Simulation summary

Crystal	Symmetry	Functional	Effective mass of electrons [mₑ]
indium arsenate	#13	r2SCAN+rVV10	0.24
GaO3Sc	#12	HSE06 with spin-orbit coupling where it matters	0.45